{"formula": "α-Al2O3(0001) after hydroxylation, with 5.1 OH/nm² in terminal and 5.1 OH/nm² in bridging positions", "case": "surface Al atom (bonded to 5 O; 1.6 Å below the adsorbate-free surface's top heavy atom) beside reacted BCl3 (split into BCl2 (on O) and Cl (on Al)), adsorbate coverage of 0.73 per nm²", "xc": "HSE06 ΔSCF on r2SCAN+rVV10 geometries", "remark": "its lab check passed, but had no case like this; other products may be lower", "core-level Al 2p3/2 binding-energy shift (relative to the substrate's own line) [eV]": 0.58}